glassy AlF₃, ligand transfer F* + Zn(C2H5)2 → C2H5* + ZnF(C2H5), which hands C2H5 to a top Al atom (originally bonded to 5 F), 1.39 nm² cell; r2SCAN+rVV10 (remark: one site of one small amorphous model); ΔZPE_ads (before reaction) 0.02 eV; ΔZPE of reaction (separated reactants → separated products) 0.00 eV